Compound, System, Method, Remark, Segregation energy from a substitutional site in bulk RhAl (negative if bound) (most stable site) [eV]
germanium atom replacing aluminum at the Σ3 [1-10](112) symmetric tilt grain boundary in RhAl of CsCl type, solute coverage of one atom per 0.87 nm², DFT-PBEsol, not checked against measurements, -0.51